DFT results

Calculations on Zr2MnCu (P4/mmm) with r²SCAN yield a shear modulus of 35.4 GPa, a modulus of elasticity in tension of 95.2 GPa, a Poisson coefficient of 0.34, a ρ of 6.89 g/cm^3, a bulk modulus under hydrostatic loading of 101 GPa and a universal anisotropy index A^U of 1.3.

Calculations on SrAu3Ge3 (P21/m) with r²SCAN yield a mean Bader effective charge Q_B of Sr of 1.44 e, a mean Bader effective charge Q_B of Au of -0.77 e and a mean Bader effective charge Q_B of Ge of 0.29 e.

Calculations on Na5Y4Si4O16F (I-4) with r²SCAN yield a K_0 of 116 GPa.

With r2SCAN shifted to the HSE06 gap, we obtain for La2AgF8 (C2/m, No. 12) a n_∞ of 1.58, an optical permittivity ε_opt of 2.48, a n(589 nm) of 1.60, a birefringence in the long-wavelength limit of 0.113, a 589 nm birefringence of 0.132 and an Abbe number of 27.

Calculations on AcGaNpO6 (P312, No. 149) with r²SCAN yield a m_h* along c of 17 m_e.

Calculations on MnFe3O5 (Cmcm) with HSE06 yield a calculated band gap E_g of 1.71 eV.

With r2SCAN+U, we obtain for SrV2O4 (Pmmn) a linear pressure coefficient of E_g of -8.1 meV/GPa, a calculated slope of E_g versus the natural logarithm of volume of 1.03 eV, a calculated direct-gap volume deformation potential a_V of 0.99 eV, a logarithmic volume derivative of the magnetic moment of 0.27 and a bulk modulus under hydrostatic loading of 126 GPa.

Calculations on CaPdGa2Al4 (P4/mmm, No. 123) with r²SCAN yield a position of the reflectivity dip of 570 nm and a dip reflectivity R_dip of 46 %.

Calculations on MnHfSb2O8 (Cmmm) with r2SCAN+U yield an average electron effective mass of 0.38 m_e.

Calculations on Fr2O (R-3m, No. 166) with r2SCAN+rVV10 yield a Fr-site V_zz of 10.7 ×10²¹ V/m², a Fr quadrupolar asymmetry parameter η_Q of 0.00, an O-site V_zz of -0.44 ×10²¹ V/m², an O quadrupolar asymmetry parameter η_Q of 0.00, a size of the O NMR quadrupolar coupling C_Q of 0.271 MHz and a highest-frequency O NQR line of 0.081 MHz.

With r²SCAN, we obtain for ScPt2In7 (I4/mmm, No. 139) a N(E_F) with SOC of 0.29 per eV per atom.

Calculations on EuCuScS3 (Cmcm) with r²SCAN yield a ΔH_f of -1.85 eV per atom.